Simulation summary

formula & symmetry & method & shear modulus of elasticity [GPa] & tensile modulus [GPa] \\
\hline
arsenopyrite-type RuAsS & - & r2SCAN & 115 & 280 \\
La$_{3}$Ge$_{2}$Cl & C2/m & r2SCAN & 30 & 76 \\